Crystal, Case, Theory, Atomic spin population (Voronoi partitioning) [electrons]
4H-SiC, "complex formed by carbon-site oxygen and silicon-site titanium, 4H polytype, charge +1, spin 1/2, on the hexagonal site of C and the quasi-cubic site of Si, about Cs symmetry, nucleus: Si with 4 C at 1.83 to 1.91 Å, 3.11 Å from the atom with the most spin, mean of 2 alike", PBEsol on HSE06 geometries, 0.009